| Crystal | Space group | System | Method | Adsorption energy (E_ad) of an intact H2O molecule with the exchange-correlation functional employed [eV] |
|---|---|---|---|---|
| YVO3 | Pnma | (121) surface | DFT (r2SCAN) | -1.22 |